Computed values

InGaZnO$_4$ (space group No. 10), S-for-O substitution, Ga and Zn ordered in rows, charge +3, spin 1/2, on the O site with 3 In and 1 Zn at a mean 2.12 Å, about C1 symmetry, nucleus: In with 6 O at 2.14 to 2.23 Å, 4.22 Å from the atom with the most spin by r2SCAN on HSE06 geometries (remark: this charge is never the stable one; the isotropic part lacks core polarization) → isotropic ¹¹⁵In hyperfine coupling a 10.9 MHz, axial ¹¹⁵In hyperfine coupling b (A∥ = a + 2b) 7.58 MHz
bixbyite In2O3 (space group Ia-3), Ti on In's site next to interstitial O, charge 0, spin 1/2, on the In site with 6 O at a mean 2.19 Å, about C1 symmetry, nucleus: In with 6 O at 2.12 to 2.20 Å, 3.76 Å from the atom with the most spin by DD-PBE0 on HSE06 geometries (remark: this charge is never the stable one; the isotropic part lacks core polarization) → isotropic ¹¹⁵In hyperfine coupling a -45.9 MHz, axial ¹¹⁵In hyperfine coupling b (A∥ = a + 2b) 2.02 MHz